DFT results

crystal, symmetry, system, functional, a* − b*
Ni2LaSi2, I4/mmm, -, r2SCAN meta-GGA, 1.0
ScNdTe2, R-3m, -, r2SCAN meta-GGA, 31
Zr2CN, Fd-3m, "wavelength: 633, thickness: 10", GGA-PBEsol, 27
Li3CaPt2SnBi, P-4m2, -, r2SCAN meta-GGA, 11
Li3CaSi8, P-3m1, -, r2SCAN meta-GGA, 1.0
Au2Cu3K, P6/mmm, -, r2SCAN meta-GGA, -4.0
Mn2LuPbTe8, P4mm, "wavelength: 633, thickness: 10", GGA-PBEsol, 9.0
Ga2CaLi, Cmcm, -, r²SCAN+rVV10, -7.0
Ni12SrB6, R-3m, -, r2SCAN meta-GGA, -5.0
Au15Cu30K14, P4/mmm, "wavelength: 633, thickness: 10", GGA-PBEsol, 12